Simulation summary

crystal, case, theory, remark, result
pristine α-Al2O3(0001), "surface Al atom (bonded to 3 O, and to N of the adsorbate; 0.6 Å above the adsorbate-free surface's top heavy atom) beside the adsorbed product of the step NH3 → NH2* + H* (NH3 dissociates at a bond to H), areal coverage of 0.73 per square nanometer", HSE06 ΔSCF on r2SCAN+rVV10 geometries, the product may have lower forms, aluminum 2p3/2 core-electron binding energy shift (ΔCEBE) from the same level in the substrate -0.56 eV
amorphous SiO2 with a surface fluorine density of 4.1 nm⁻², "Al atom (bonded to 2 C and Cl, and to F of the surface) of intact adsorbed AlMe2Cl, areal coverage of 0.69 per square nanometer", PBEsol ΔSCF on r2SCAN+rVV10 geometries, "not checked against measurements; one small patch, and a learned potential made the glass; the surface is metastable, as it has a lower form; at best metastable, as a reacted form is lower", shift in Al 2p3/2 binding energy from that of Al bonded to 2 C and Cl in gas-phase dimethylaluminum chloride (DMAC) -0.93 eV
"AlN(10-10), with one F on each top Al and one H on each top N", "surface Al atom (bonded to 3 N, and to Cl of the adsorbate; 1.5 Å below the adsorbate-free surface's top heavy atom) beside reacted BCl3 (split into BCl2F (with F from the slab, with no bond to the surface) and Cl (on Al)), areal coverage of 1.08 per square nanometer", r2SCAN ΔSCF on r2SCAN+rVV10 geometries, "its lab check passed, but had no case like this; other products may be lower", aluminum 2p3/2 core-electron binding energy shift (ΔCEBE) from the same level in the substrate 0.31 eV; ΔBE_initial(Al 2p3/2) vs. substrate peak 0.11 eV; final-state term of ΔEB(Al 2p3/2) relative to the substrate peak 0.20 eV